DFT results

Calculations on a TiN(001)/a-HfO2/TiN(001) sandwich structure with HSE06 (remark: one small model of the interface) yield a number of electrons gained by the electrode per unit interface area from Bader analysis of -0.64 per nm².
Calculations on a stack of monoclinic HfO2(001) between TaN(001) electrodes with PBEsol (remark: one small model of the interface) yield a number of electrons gained by the electrode per unit interface area from Bader analysis of -1.42 per nm².